thermal ALD of Ti5Si3 on Si/Ti-terminated Ti5Si3(0001) from TiCpCl3, then SiH3CH3, doses: 10 Pa for 2 s then 100 Pa for 10 s, with 5 s purges by a mean-field microkinetic model on RPBE//rev-vdW-DF2 (worse than guessing on published processes) (remark: this model missed its lab check; the model has no sink for the precursor's carbon, so any that stays limits growth; no growth of Ti5Si3; that may be false, as this functional puts deposition too far uphill) → net GPC (Si, 100 °C) 0.00 atoms/nm², net GPC (Ti, 100 °C) 0.00 atoms/nm²